## Al2SnSe (I-42d, #122)
GGA-PBEsol results
remark: doubtful
hole mass (harmonic mean over directions): 0.479 m_e

## HfPd9Bi2 (P4/mmm, #123), neutral Pd vacancy (site 4 of 4), 24-atom supercell, elemental reference states
SevenNet-l3i5 (machine-learned potential) results
defect formation energy: 1.2 eV

## MgZn2-type CeOs2, (10-10) face, 13.8 Å thick film
r²SCAN results
surface energy: 2.2 J/m2

## Mo5S3Se7 (Cm, #8), ultrathin sheet, 2 ML
DFT-LDA results
remark: doubtful
electron affinity: 4.2 eV

## LiSc2Ni (P4/mmm, #123)
PET-OMat-S (machine-learned potential) results
volume: 19 Å³/atom

## Zr2TiCN2 (P3m1, #156), Ta incorporated on the Zr sublattice (next to 3 C and 3 N), 1 out of 8
GGA-PBEsol results
density of states within about 0.4 eV of the Fermi level: 0.331 states/eV per atom

## NaYTl2Cl6 (R-3, #148), (11-20) face, 11.3 Å thick film
HSE results
theoretical band gap: 4.8 eV

## MgGeN2 (I-42d, #122)
HSE results
mean electron mass: 0.25 m_e

## Rh5PdSe8 (F222, #22)
GGA-PBEsol results
density of states within about 0.4 eV of the Fermi level: 0.528 states/eV per atom

## Mg2Ga (P63/mmc), (10-11) surface, 10.6 Å film
GGA-PBEsol results
work function: 3.8 eV

## Mg2Y3In (P-3m1, #164), (10-10) face, 9.1 Å thick film
GGA-PBEsol results
density of states within about 0.2 eV of the Fermi level: 1.201 states/eV per atom

## Pd13Sn2 (P-1, #2)
HSE results
theoretical band gap: 0.0 eV

## VPt7 (I4/mmm, #139), (1 0 0) face, 9.7 Å thick film
HSE results
net moment: 0.2 μB/atom

## Sc2Ni2O7 (Fd-3m, #227), Ti incorporated on the Sc sublattice, 1 out of 8
HSE results
theoretical widest gap near the Fermi level: 1.845 eV
theoretical gap between filled and empty levels: 0.000 eV

## Sc4Ir2Si, (0001)-oriented slab, ca. 15 Å thick, in the ordered crystal's own setting, outermost Sc sites occupied by Ti
HSE results
net moment: 0.1 μB/atom

## Zr2TiNi9 (P4/mmm, #123), neutral Zr vacancy, 48-atom host supercell
BLYP results
remark: doubtful: the average over energy may be far from the value at the Fermi level itself, and can even change the other way
density of states within about 0.4 eV of the Fermi level: 0.602 states/eV per atom

## hexagonal TaSi2, La incorporated on the Ta sublattice, 1 out of 18
PET-OMat-S (machine-learned potential) results
substitution energy: 3.5 eV

## MgRh6Si4 (P-6m2, #187), neutral Si vacancy (9-fold site), 33-atom host supercell
r²SCAN+D3(BJ) results
density of states within about 0.4 eV of the Fermi level: 0.495 states/eV per atom

## Ba3LaS4 (P2/c, #13), (1 1 0) face, 11.1 Å thick film
HISS results
remark: doubtful: it includes the strain energy of another functional's geometry
surface energy: 0.6 J/m2

## In5P3Sb2 (C2, #5), (1 0 0) face, 14.5 Å thick film
r²SCAN+D3(BJ) results
electron affinity: 3.4 eV

## KPdH (Cmcm, #63), (1 0 0) face, 13.6 Å thick film
GGA-PBEsol results
theoretical band gap: 0.4 eV

## SrPd3CuB (P6/mmm, #191), neutral B vacancy, 36-atom supercell, elemental reference states
r²SCAN results
defect formation energy: 0.7 eV

## InGaAl3Sb5 (P1, #1), Tl incorporated on the Al sublattice (site 3 of 3), 1 out of 9
GGA-PBEsol results
substitution energy: 0.7 eV

## Fe2Pt3Ni3 (F222, #22), neutral Pt vacancy (next to 4 Fe, 6 Ni and 2 Pt), 32-atom host supercell
HSEsol results
largest spin moment on one atom: 3.669 μB

## V3C2 (Cmcm, #63)
vdW-DF3-opt1 results
remark: doubtful: it includes the strain energy of another functional's geometry
energy of formation: -0.6 eV/atom

## Sc3Cu2Al7 (C2/m, #12), neutral Sc vacancy (16-fold site), 36-atom supercell, elemental reference states
DFT-LDA results
remark: doubtful: it includes the strain energy of another functional's geometry
defect formation energy: 3.0 eV

## La4Y4Sc (I4/mmm), (001) surface, 5.1 Å film
GGA-PBEsol results
work function: 2.9 eV

## Co2AsTe2 (P63/mmc), sheet, 1 layer
HSE03 results
density of states within about 0.2 eV of the Fermi level: 0.170 states/eV per atom

## Ag8PdZnAl2 (Cm, #8), pair in the close arrangement
DFT-LDA results
density of states within about 0.4 eV of the Fermi level: 0.304 states/eV per atom

## ScInAl2N4 (Pmm2, #25), neutral In vacancy, 32-atom host supercell
r²SCAN results
mean outward shift of the defect site's first shell of neighbours: 0.069 Å
largest shift of a host atom: 0.142 Å

## PtGe2 (Pnnm, #58), (1 1 0) face, 4.2 Å thick film
HSE results
remark: doubtful: it includes the strain energy of another functional's geometry
surface energy: 1.0 J/m2

## LaRh6Si4 (P-6m2, #187)
HSE results
density of states within about 0.4 eV of the Fermi level: 0.263 states/eV per atom